Al6P3SbAs2 (Cm) by GFN1-xTB (tight binding) -> V/N 21.9 Å3/atom